Calculated properties

Q: What does r2SCAN give for anatase titanium dioxide (space group No. 141)?
A: The energy of formation is -3.33 eV per atom.
Experiment gives it a formation enthalpy of -3.246 eV/atom (anatase, 298 K).

Task: estimate the r2SCAN result for the (11-22) face of RhB (rhodium monoboride) (space group No. 187).
Answer: work function 4.52 eV